cubic Hf2FeCo (space group Fm-3m) by r2SCAN meta-GGA -> mass density 12.49 g/cm3, energy above the convex hull of competing phases 24 meV atom⁻¹, cohesive energy (E_coh) 5.81 eV atom⁻¹, density of states at the Fermi energy 0.43 per eV per atom
orthorhombic K2AgAu2 (space group Cmce) by r2SCAN+rVV10, from the optical spectrum -> Drude plasma energy ħω_p 4.45 eV
triclinic Cs3(P2O2F10)(PF6) (space group P-1) by r2SCAN+rVV10 -> B_0 20 GPa
orthorhombic GeSi5 (space group Pmma) by r2SCAN+rVV10 -> magnetization M 0.0 Bohr magnetons per atom
CaAs2O6 (space group P-31m), wavelength: 193, thickness: 2000, diameter: 80, bias: 5, gap: HSE06, bands: semilocal by a photodiode's simulation (drift-diffusion, with HSE06's gap and AMSET on r2SCAN's bands) -> PD bandwidth 5.29 GHz, quantum efficiency under 193 nm illumination 100 %, bandwidth-efficiency product (BEP) 5.29 GHz, J_sat 491.3 A/cm²
Li2La2Pr4Ga (space group I4/mmm) by r2SCAN meta-GGA -> mean atomic volume 32 A^3/atom
rhombohedral Cu4Cd2Zn (space group R-3), element: Zn by r2SCAN, harmonic -> r2SCAN wavenumber of the lowest Γ-point optical phonon (negative when imaginary) 38 cm⁻¹, highest Γ-point phonon frequency without LO-TO splitting (r2SCAN) 303 cm⁻¹, r2SCAN frequency of the softest cell-doubling mode (imaginary shown as negative) 35 cm⁻¹, largest imaginary phonon frequency (r2SCAN, given as negative, 0 if none) 0 cm⁻¹, highest phonon frequency calculated with r2SCAN 303 cm⁻¹, centre of gravity of the r²SCAN vibrational density of states 133 cm⁻¹
NbV (space group Fd-3m) by r2SCAN+D4 -> heat of formation 0.1 eV atom⁻¹
trigonal BeSnTe2 (space group P3m1) by HSE06 hybrid DFT -> calculated minimum direct band gap 1.45 eV
monoclinic SrCa3Al2Ge2O12 (space group Pm) by r2SCAN+rVV10 -> modulus of rigidity (G) 103 GPa, elastic modulus (E) 261 GPa
monoclinic Tl2CuCdScTe4 (space group C2/m) by r2SCAN meta-GGA -> magnetization M 0.0 Bohr magnetons per atom
Cs2MgGeTe4 (space group C2) by Boltzmann equation in r2SCAN+rVV10 -> r2SCAN BTE coherent share of κ_lat at 300 K 17.07 %, ratio of largest to smallest principal lattice thermal conductivity at 300 K from the phonon Boltzmann equation at the r²SCAN level 1.76, minimum principal component of κ_ph(300 K) from the BTE at the r²SCAN level 0.33 W/(m K), r2SCAN Boltzmann-equation mean phonon linewidth relative to frequency at 300 K 3.84 %, average lattice thermal conductivity at 300 K (r2SCAN+rVV10) 0.43 W/(m K)
monoclinic Pb2Sb2Si2O9 (space group P2_1/c) by r2SCAN meta-GGA -> magnetization M 0.0 Bohr magnetons per atom
monoclinic SrIn2AsP (space group P2_1/m) by r2SCAN+rVV10 -> mean atomic volume 27 A^3/atom
tetragonal ordered InSb0.5P0.5 (space group I-42d) by r2SCAN+rVV10 -> magnetization M 0.0 Bohr magnetons per atom
M′-NdTaO4 by r2SCAN+rVV10 -> heat of formation -3.6 eV atom⁻¹